DFT results

| Compound | Space group | Theory | Result |
|---|---|---|---|
| Sc4NiPd2Zn | R-3m | r²SCAN | Vzz(Ni) 0.75 ×10²¹ V/m²; nickel electric field gradient (EFG) asymmetry parameter 0.00; abs(CQ) for Ni 2.94 MHz; position of the highest-frequency peak in the nickel NQR spectrum 1.47 MHz; Vzz(Pd) 0.19 ×10²¹ V/m²; palladium electric field gradient (EFG) asymmetry parameter 0.00 |
| RbLaHgS3 | Cmcm | HSE06 | calculated band-gap energy 2.79 eV |